{"formula": "MnRhGe", "sg": "P-62m, #189", "xc": "r²SCAN", "G [GPa]": 66.2, "Young's modulus E [GPa]": 175, "transverse contraction ratio": 0.32, "volumetric mass density [g/cc]": 8.63, "bulk modulus [GPa]": 159, "universal anisotropy index A^U": 0.19}
{"formula": "MnRhTe4", "sg": "P2/m, #10", "xc": "r²SCAN+rVV10", "G [GPa]": 18.9, "Young's modulus E [GPa]": 49.7, "transverse contraction ratio": 0.32, "volumetric mass density [g/cc]": 7.35, "bulk modulus [GPa]": 42.4, "universal anisotropy index A^U": 1.3}